Simulation summary

formula & symmetry & system & theory & remark & result & experiment \\
\hline
YScAlN3 & No. 156 & constrained to the YScGaN3 lattice & AM05 & - & calculated Eg^dir 1.458 eV & - \\
AgCu & No. 123 & +3% [001] uniaxial strain, lateral dimensions fixed & MS2 & doubtful: the k-mesh, or the interpolation on it, may be too coarse & E(ε) − E(0) 4.208 meV per atom; axial stress under uniaxial loading (tensile positive) 4.586 GPa & - \\
BaSrTi2O6 & Fm-3m & +1.12% shear strain between [001] and [110] & DFT (PBEsol) & - & calculated Eg 1.71 eV & Ba0.5Sr0.5TiO3 (alloy, Pm-3m): optical gap 3.05 eV (film, spin-coated at 5500 rpm on Si(100), annealed 850 C, reflectance Tauc plot) \\
ErHfC4 & No. 47 & - & r2SCAN meta-GGA & - & mean density of states in a window of roughly ±0.2 eV centred on EF 0.442 states/eV per atom; spin polarisation near the Fermi level -56.19 %; highest spin moment of any atom 2.703 μ_B & - \\